Simulation summary

With r2SCAN, we obtain for LaAl₂ (lanthanum dialuminide) in #191 an average imaginary part of the interband relative permittivity (800–2500 nm) of 16. Calculations on Sn₆Co₄Mg in #121 with r2SCAN yield an average imaginary part of the interband relative permittivity (800–2500 nm) of 15. Calculations on LaPdGe3 in P2/m with r2SCAN yield an average imaginary part of the interband relative permittivity (800–2500 nm) of 30. Calculations on BiNiAs in #14 with r2SCAN yield an average imaginary part of the interband relative permittivity (800–2500 nm) of 40. With r2SCAN, we obtain for Sn₃Ru₄Sc in #139 an average imaginary part of the interband relative permittivity (800–2500 nm) of 9.7. Calculations on Pd₂La in #63 with r2SCAN yield an average imaginary part of the interband relative permittivity (800–2500 nm) of 27. With r2SCAN, we obtain for Pt₂RhNi in #139 an average imaginary part of the interband relative permittivity (800–2500 nm) of 74. With r2SCAN, we obtain for Ag₃SrBa₂ in #123 an average imaginary part of the interband relative permittivity (800–2500 nm) of 7.0. Calculations on Pt₆Pd₅V in #65 with r2SCAN yield an average imaginary part of the interband relative permittivity (800–2500 nm) of 87. With r2SCAN, we obtain for VTa₂B₂ in #127 an average imaginary part of the interband relative permittivity (800–2500 nm) of 35. With r2SCAN, we obtain for GaPtZr in #189 an average imaginary part of the interband relative permittivity (800–2500 nm) of 18. Calculations on Al₄Pt₃Ni in #146 with r2SCAN yield an average imaginary part of the interband relative permittivity (800–2500 nm) of 30.